First-principles data

r2SCAN meta-GGA predicts that Ga35RuN36 in Cm (remark: the magnetic order is undecided) has a net magnetic moment of 0.01 μB/atom.
r2SCAN meta-GGA gives LiTl3O2 in P-1 a net magnetic moment of 0.00 μB/atom.
r2SCAN meta-GGA predicts that AgCu2PSe4 in I-42m has a net magnetic moment of 0.00 μB/atom.
r2SCAN meta-GGA gives TiNbSn in Cmcm a net magnetic moment of 0.00 μB/atom.